Calculated properties

Calculations on the reaction Si2H6* → SiH3SiH2* + H* on Mo(110) precovered with 10.7 F per nm² (1.12 nm² cell) with r²SCAN+rVV10//rev-vdW-DF2 (remark: the same calculation in rev-vdW-DF2 missed its lab check on clean surfaces' barriers; the layer rearranges into a higher form than its reference, and a lower one may exist; the layer has a lower arrangement that the search missed) yield an Ea,rev (from separately adsorbed products) of 2.13 eV.
With r²SCAN+rVV10//rev-vdW-DF2, we obtain for the reaction Si3H8* → SiH3SiHSiH3* + H* on Si-terminated C54-TiSi2(111) precovered with 10.3 Cl per nm² (1.36 nm² cell) (remark: the same calculation in rev-vdW-DF2 missed its lab check on clean surfaces' barriers; the surface itself rearranges; the layer rearranges into a lower form than its reference; an adsorbed state may be short-lived; the layer rearranges into a higher form than its reference, and a lower one may exist; the layer has a lower arrangement that the search missed; counts from the reactant's rearranged layer; the top may be too high, as its layer is in a higher form than the reactant's; may include a further rebuilding of the surface) an Ea,rev (from separately adsorbed products) of 2.00 eV.